crystal  symmetry  theory  remark  E_f [eV per atom]
BeCu₂SiTe₄  No. 82  PBEsol  -  -0.13
CaLa₂Zn  No. 123  LDA  doubtful: it includes the strain energy of another functional's geometry  -0.10